Calculated properties

Sb2AlPAs2 in P3m1 (at 3 GPa) was studied in r2SCAN, where its N(E) within ~0.4 eV of E_F equals 0.215 states/eV per atom.
Within r2SCAN, Ca4Mg2As2BiSb in Cm (uniaxially strained by +1% along [001]) is found to have a mean atomic volume of 29 A^3/atom.
Cd4Sb2S in I4/mmm was studied in BEEF-vdW, where its N(E) within ~0.2 eV of E_F equals 0.463 states/eV per atom.
Hg3ZnTe4 in R3m was studied in PBEsol, where its unit-cell parameter a equals 4.532 Å, its c lattice constant equals 44.42 Å, its crystal density equals 7.425 g/cm^3 and its ⟨d_NN⟩ equals 2.749 Å.
ZrSn2O4 in P42/mbc was studied in HSE06, where its theoretical E_gap equals 2.7 eV.
C3HBrTe3 in P21/c (external pressure of 4 GPa) was studied in rVV10, where its mean atomic volume equals 20 A^3/atom.
gadolinium sesquioxide in P63/mmc was studied in r2SCAN, where its net spin moment equals 2.8 μB/atom.
Within HSE06+D3, ZnBiPTe in R-3m ((0001) in-plane biaxial strain of +1%) is found to have a mean atomic volume of 26 A^3/atom.